First-principles data

Formula & Case & Theory & Remark & N-N bond length [Å] & Highest harmonic wavenumber of the defect's atoms, with the host held [cm-1] & Mean Bader charge of that N [e] \\
\hline
intact N2 molecule in the interstitial space of amorphous In–Ga–Zn oxide (In/Ga/Zn = 10/1/1) & charge 0, as an N2 molecule, with N bonded to no metal, and N bonded to Zn at 2.32 Å & r²SCAN & a learned potential made the glass & 1.097 & 2337 & -0.07 \\